r2SCAN+rVV10 predicts that a B atom (in BCl2; bonded to 2 Cl, and to O of the surface) of reacted BCl3 (split into BCl2 (on O) and CH3Cl (with CH3 from the slab, with no bond to the surface)) on low-cristobalite SiO$_{2}$(101) covered with OCH$_{3}$ at an areal density of 4.9 nm⁻² (θ = 0.61 nm⁻²) (remark: other products may be lower) has a bond length d(B-Cl) of 1.76 Å, a B–O(surf) bond length of 1.33 Å and a vertical distance above the highest heavy atom of the adsorbate-free surface of 0.0 Å.